compound, symmetry, system, method, remark, static ε_r, lab value
PbSiC2, P3m1, -1.5% biaxial strain in the (10-10) plane, PBE, doubtful, 14.8, -
InO3Sc, P6_3/mmc, -, PBE, -, 16.8, -
CdLiO4P, I-4, "(110) biaxial strain, ε = -0.8%", PBE, -, 6.4, -
cubic perovskite KO3Ta, -, uniaxially strained by -4.5% along [111], r2SCAN, -, 391.1, "unstrained KO3Ta (Pm-3m): static permittivity 242 (298 K, at 200 kHz)"
GaN2Y, P3m1, -, PBEsol, doubtful, 14.3, -
F6PRb, R-3, -, PBEsol, -, 5.6, -
Ca3F8Pb, P4/mmm, -, PBE, -, 12.1, -
marcasite-type OsP2, Pnnm, uniaxially strained by -2% along [100], PBEsol, doubtful, 29.8, -
O1-NiO2, -, "ε_biax = +1% in the (0001) plane, all other strains zero", PBE+D3(BJ), doubtful, 16.1, -
Al3As2Sb, Imm2, -, PBE, doubtful, 12.5, -
wurtzite InP, P6_3mc, -, PBEsol, doubtful, 14.2, InP (F-43m): static permittivity 12.4 (300 K)
GeO4Si, Cmmm, under 4 GPa, PBE, -, 12.6, -
TiO2, P6222, "+2% biaxial strain in the (10-10) plane, other dimensions held", PBE, -, 9.5, "unstrained TiO2 (rutile, P42/mnm): static permittivity 100 (ceramic)"
zinc-blende GeSi, -, -, r2SCAN, -, 13.0, -
rhombohedral LaAlO3, R-3c, +1% uniaxial strain along [0001], PBEsol, -, 28.2, "unstrained LaAlO3 (rhombohedral perovskite, R-3c): static permittivity 23 (298 K)"
β-ClNZr, -, under 3 GPa, PBE+D3(BJ), -, 12.6, -